Relaxed structures from a DFT study of these cases:
- a 2-atom Mg cluster on bare GaN(10-10)
- a single Mg adatom on bare GaN(10-10)
- a 3-atom Mg cluster on bare GaN(10-10)
- a 4-atom Mg cluster on bare GaN(10-10)

They can include metastable forms and reference structures, such as a clean host or a free molecule. Learned potentials proposed many of the starting structures, and made any amorphous part.

A slab (Ga48Mg4N48), relaxed in PBEsol with the first 48 atoms held:
100
Lattice="10.8451 0 0 -4.9375 9.0948 0 0 0 27.6" pbc="T T F"
N 8.517 0.959 2
N 0.464 2.475 2
N 3.256 3.991 2
N 6.048 5.507 2
N -2.005 7.022 2
N 0.787 8.538 2
Ga 1.319 0.9 2.248
Ga 4.111 2.416 2.248
Ga 6.903 3.932 2.248
Ga -1.15 5.448 2.248
Ga 1.642 6.964 2.248
Ga 4.434 8.479 2.248
Ga 6.825 0.746 2.797
Ga -1.228 2.262 2.797
Ga 1.564 3.778 2.797
Ga 4.356 5.293 2.797
Ga -3.697 6.809 2.797
Ga -0.904 8.325 2.797
N 3.105 0.939 2.882
N 5.898 2.455 2.882
N -2.156 3.97 2.882
N 0.637 5.486 2.882
N 3.429 7.002 2.882
N -4.624 8.518 2.882
N 7.118 0.207 4.729
N -0.935 1.723 4.729
N 1.857 3.238 4.729
N 4.649 4.754 4.729
N -3.404 6.27 4.729
N -0.612 7.786 4.729
Ga -0.011 0.02 4.779
Ga 2.781 1.536 4.779
Ga 5.573 3.052 4.779
Ga -2.48 4.567 4.779
Ga 0.312 6.083 4.779
Ga 3.105 7.599 4.779
N 1.699 0.199 5.649
Ga 8.215 1.514 5.622
N 4.491 1.715 5.649
Ga 0.162 3.03 5.622
N 7.284 3.231 5.649
Ga 2.955 4.546 5.622
N -0.77 4.747 5.649
Ga 5.747 6.062 5.622
N 2.023 6.263 5.649
Ga -2.306 7.578 5.622
N 4.815 7.778 5.649
Ga 0.486 9.093 5.622
Ga 1.386 0.772 7.5
N 8.53 0.967 7.475
Ga 4.181 2.29 7.5
N 0.46 2.482 7.492
Ga 6.975 3.796 7.497
N 3.252 3.998 7.492
Ga -1.07 5.302 7.512
N 6.035 5.5 7.475
Ga 1.721 6.817 7.512
N -2.013 7.017 7.479
Ga 4.509 8.345 7.497
N 0.796 8.542 7.479
Ga -0.909 8.333 8.338
Ga 6.841 0.777 8.369
N 3.097 0.953 8.414
Ga 9.599 2.289 8.414
N 5.883 2.475 8.408
Ga 1.543 3.816 8.4
N 8.664 3.99 8.4
Ga 4.344 5.323 8.414
N 0.618 5.521 8.422
Ga 7.114 6.813 8.37
N 3.426 7.033 8.399
N -4.633 8.541 8.409
N 7.146 0.195 10.22
N 7.436 6.241 10.22
Ga 2.787 1.525 10.264
N 9.891 1.71 10.262
Ga 5.607 3.054 10.26
N 1.862 3.227 10.265
Ga -2.439 4.528 10.28
N 4.671 4.762 10.262
Ga 3.117 7.543 10.279
N -0.595 7.754 10.256
Ga 5.876 9.089 10.261
Ga 0.348 6.015 10.362
Ga 5.39 0.11 10.845
Ga -2.381 7.666 10.846
Ga 0.095 3.113 11.118
Ga 2.921 4.648 11.104
N 1.704 0.184 11.188
N 4.502 1.703 11.187
N 7.282 3.233 11.19
N -0.79 4.742 11.161
N 2.038 6.277 11.16
N 4.814 7.78 11.189
Ga 8.179 1.543 11.294
Ga 5.745 6.108 11.299
Mg 1.163 1.208 12.914
Mg 3.953 2.707 12.922
Mg 6.726 4.247 12.856
Mg 4.255 8.794 12.853

A slab (Ga48Mg4N48), relaxed in rev-vdW-DF2 with the first 48 atoms held:
100
Lattice="10.8451 0 0 -4.9375 9.0948 0 0 0 27.6" pbc="T T F"
N 8.517 0.959 2
N 0.464 2.475 2
N 3.256 3.991 2
N 6.048 5.507 2
N -2.005 7.022 2
N 0.787 8.538 2
Ga 1.319 0.9 2.248
Ga 4.111 2.416 2.248
Ga 6.903 3.932 2.248
Ga -1.15 5.448 2.248
Ga 1.642 6.964 2.248
Ga 4.434 8.479 2.248
Ga 6.825 0.746 2.797
Ga -1.228 2.262 2.797
Ga 1.564 3.778 2.797
Ga 4.356 5.293 2.797
Ga -3.697 6.809 2.797
Ga -0.904 8.325 2.797
N 3.105 0.939 2.882
N 5.898 2.455 2.882
N -2.156 3.97 2.882
N 0.637 5.486 2.882
N 3.429 7.002 2.882
N -4.624 8.518 2.882
N 7.118 0.207 4.729
N -0.935 1.723 4.729
N 1.857 3.238 4.729
N 4.649 4.754 4.729
N -3.404 6.27 4.729
N -0.612 7.786 4.729
Ga -0.011 0.02 4.779
Ga 2.781 1.536 4.779
Ga 5.573 3.052 4.779
Ga -2.48 4.567 4.779
Ga 0.312 6.083 4.779
Ga 3.105 7.599 4.779
N 1.699 0.199 5.649
Ga 8.215 1.514 5.622
N 4.491 1.715 5.649
Ga 0.162 3.03 5.622
N 7.284 3.231 5.649
Ga 2.955 4.546 5.622
N -0.77 4.747 5.649
Ga 5.747 6.062 5.622
N 2.023 6.263 5.649
Ga -2.306 7.578 5.622
N 4.815 7.778 5.649
Ga 0.486 9.093 5.622
Ga 1.389 0.769 7.52
N 8.53 0.967 7.489
Ga 4.182 2.286 7.52
N 0.461 2.483 7.507
Ga 6.977 3.792 7.514
N 3.25 3.998 7.508
Ga -1.066 5.299 7.529
N 6.034 5.5 7.489
Ga 1.721 6.812 7.529
N -2.013 7.017 7.492
Ga 4.512 8.341 7.515
N 0.796 8.542 7.492
Ga 6.842 0.773 8.4
N 5.882 2.475 8.447
Ga 1.545 3.811 8.442
N 8.667 3.987 8.431
Ga 4.347 5.315 8.449
Ga 7.117 6.809 8.401
N 3.427 7.03 8.431
Ga -0.907 8.329 8.371
N -4.633 8.541 8.447
N 3.098 0.953 8.454
Ga 9.605 2.282 8.451
N 0.617 5.521 8.463
N 7.147 0.193 10.262
Ga 2.787 1.526 10.318
N 9.89 1.711 10.313
Ga 5.61 3.052 10.315
N 1.859 3.232 10.317
Ga -2.432 4.52 10.318
N 4.671 4.764 10.315
N 7.435 6.238 10.262
Ga 3.12 7.534 10.318
N -0.595 7.754 10.298
Ga 5.876 9.086 10.315
Ga 0.35 6.011 10.422
Ga 5.394 0.101 10.926
Ga -2.377 7.657 10.928
Ga 0.099 3.103 11.233
Ga 2.924 4.64 11.208
N -0.8 4.748 11.244
N 2.038 6.288 11.242
N 1.703 0.185 11.268
N 4.502 1.705 11.265
N 7.286 3.233 11.259
N 4.812 7.779 11.261
Ga 8.183 1.533 11.357
Ga 5.752 6.101 11.363
Mg 6.84 4.293 12.937
Mg 4.166 8.728 12.941
Mg 1.145 1.202 13.001
Mg 3.963 2.717 13.008

A slab (Ga48Mg4N48), relaxed in PBEsol with the first 48 atoms held:
100
Lattice="10.8451 0 0 -4.9375 9.0948 0 0 0 27.6" pbc="T T F"
N 8.517 0.959 2
N 0.464 2.475 2
N 3.256 3.991 2
N 6.048 5.507 2
N -2.005 7.022 2
N 0.787 8.538 2
Ga 1.319 0.9 2.248
Ga 4.111 2.416 2.248
Ga 6.903 3.932 2.248
Ga -1.15 5.448 2.248
Ga 1.642 6.964 2.248
Ga 4.434 8.479 2.248
Ga 6.825 0.746 2.797
Ga -1.228 2.262 2.797
Ga 1.564 3.778 2.797
Ga 4.356 5.293 2.797
Ga -3.697 6.809 2.797
Ga -0.904 8.325 2.797
N 3.105 0.939 2.882
N 5.898 2.455 2.882
N -2.156 3.97 2.882
N 0.637 5.486 2.882
N 3.429 7.002 2.882
N -4.624 8.518 2.882
N 7.118 0.207 4.729
N -0.935 1.723 4.729
N 1.857 3.238 4.729
N 4.649 4.754 4.729
N -3.404 6.27 4.729
N -0.612 7.786 4.729
Ga -0.011 0.02 4.779
Ga 2.781 1.536 4.779
Ga 5.573 3.052 4.779
Ga -2.48 4.567 4.779
Ga 0.312 6.083 4.779
Ga 3.105 7.599 4.779
N 1.699 0.199 5.649
Ga 8.215 1.514 5.622
N 4.491 1.715 5.649
Ga 0.162 3.03 5.622
N 7.284 3.231 5.649
Ga 2.955 4.546 5.622
N -0.77 4.747 5.649
Ga 5.747 6.062 5.622
N 2.023 6.263 5.649
Ga -2.306 7.578 5.622
N 4.815 7.778 5.649
Ga 0.486 9.093 5.622
Ga 1.387 0.753 7.526
N 8.525 0.963 7.482
Ga 4.172 2.285 7.5
N 0.479 2.485 7.492
Ga 6.979 3.809 7.5
N 3.255 3.992 7.472
Ga -1.064 5.31 7.526
N 6.047 5.508 7.472
Ga 1.704 6.809 7.492
N -2.022 7.015 7.492
Ga 4.531 8.343 7.492
N 0.779 8.534 7.482
Ga 6.806 0.781 8.32
N 3.422 7.015 8.328
N 3.1 0.964 8.427
Ga -1.223 2.29 8.357
N 5.883 2.481 8.414
Ga 1.581 3.826 8.41
N 8.672 3.989 8.427
Ga 4.352 5.301 8.407
Ga 7.099 6.821 8.41
Ga -0.931 8.336 8.357
N 0.631 5.527 8.454
N 6.19 8.545 8.454
Ga 3.148 7.52 10.149
N 7.134 0.177 10.215
N 4.639 4.773 10.221
Ga 2.738 1.524 10.307
N -0.913 1.693 10.271
Ga 5.55 3.094 10.259
N 1.881 3.26 10.277
Ga -2.446 4.597 10.307
N 7.41 6.261 10.277
N -0.599 7.751 10.271
Ga 0.394 6.052 10.403
Ga 5.878 9.029 10.403
Ga 5.359 0.116 10.846
Ga 8.152 1.633 10.846
Ga 0.103 3.187 10.886
Ga -2.406 7.713 10.886
N 1.689 0.209 11.187
N 4.492 1.708 11.191
N 7.29 3.227 11.191
N -0.772 4.76 11.188
N 2.086 6.351 11.237
N 4.707 7.774 11.237
Ga 2.994 4.585 11.386
Ga 5.692 6.05 11.386
Mg 3.363 7.12 12.772
Mg 4.091 2.617 12.984
Mg 6.745 4.059 12.984
Mg 4.436 5.146 14.407

A slab (Ga48Mg4N48), relaxed in rev-vdW-DF2 with the first 48 atoms held:
100
Lattice="10.8451 0 0 -4.9375 9.0948 0 0 0 27.6" pbc="T T F"
N 8.517 0.959 2
N 0.464 2.475 2
N 3.256 3.991 2
N 6.048 5.507 2
N -2.005 7.022 2
N 0.787 8.538 2
Ga 1.319 0.9 2.248
Ga 4.111 2.416 2.248
Ga 6.903 3.932 2.248
Ga -1.15 5.448 2.248
Ga 1.642 6.964 2.248
Ga 4.434 8.479 2.248
Ga 6.825 0.746 2.797
Ga -1.228 2.262 2.797
Ga 1.564 3.778 2.797
Ga 4.356 5.293 2.797
Ga -3.697 6.809 2.797
Ga -0.904 8.325 2.797
N 3.105 0.939 2.882
N 5.898 2.455 2.882
N -2.156 3.97 2.882
N 0.637 5.486 2.882
N 3.429 7.002 2.882
N -4.624 8.518 2.882
N 7.118 0.207 4.729
N -0.935 1.723 4.729
N 1.857 3.238 4.729
N 4.649 4.754 4.729
N -3.404 6.27 4.729
N -0.612 7.786 4.729
Ga -0.011 0.02 4.779
Ga 2.781 1.536 4.779
Ga 5.573 3.052 4.779
Ga -2.48 4.567 4.779
Ga 0.312 6.083 4.779
Ga 3.105 7.599 4.779
N 1.699 0.199 5.649
Ga 8.215 1.514 5.622
N 4.491 1.715 5.649
Ga 0.162 3.03 5.622
N 7.284 3.231 5.649
Ga 2.955 4.546 5.622
N -0.77 4.747 5.649
Ga 5.747 6.062 5.622
N 2.023 6.263 5.649
Ga -2.306 7.578 5.622
N 4.815 7.778 5.649
Ga 0.486 9.093 5.622
Ga 1.389 0.75 7.545
N 8.525 0.963 7.495
Ga 4.175 2.281 7.519
N 0.479 2.486 7.506
Ga 6.981 3.805 7.519
N 3.257 3.994 7.488
Ga -1.062 5.307 7.546
N 6.045 5.508 7.488
Ga 1.706 6.804 7.511
N -2.023 7.016 7.506
Ga 4.533 8.338 7.511
N 0.78 8.533 7.495
Ga 6.809 0.775 8.354
Ga -1.221 2.284 8.39
Ga 1.582 3.82 8.44
Ga 4.356 5.294 8.447
Ga 7.103 6.817 8.441
N 3.422 7.014 8.368
Ga -0.927 8.331 8.39
N 3.101 0.962 8.464
N 5.884 2.48 8.45
N 8.673 3.987 8.464
N 0.63 5.526 8.493
N 6.191 8.545 8.493
Ga 3.151 7.513 10.204
N 7.136 0.174 10.257
N -0.911 1.692 10.315
Ga 5.556 3.084 10.314
N 1.883 3.256 10.318
N 4.64 4.771 10.28
N 7.412 6.257 10.318
N -0.599 7.748 10.315
Ga 2.747 1.516 10.361
Ga -2.444 4.585 10.361
Ga 0.396 6.05 10.46
Ga 5.879 9.026 10.46
Ga 5.368 0.102 10.934
Ga 8.159 1.617 10.934
Ga 0.11 3.177 10.972
Ga -2.401 7.701 10.972
N 1.691 0.21 11.266
N 4.497 1.705 11.275
N 7.289 3.221 11.275
N -0.774 4.76 11.266
N 2.086 6.355 11.316
N 4.703 7.775 11.316
Ga 2.989 4.568 11.456
Ga 5.709 6.045 11.456
Mg 3.366 7.118 12.86
Mg 4.068 2.624 13.081
Mg 6.752 4.081 13.081
Mg 4.426 5.165 14.585
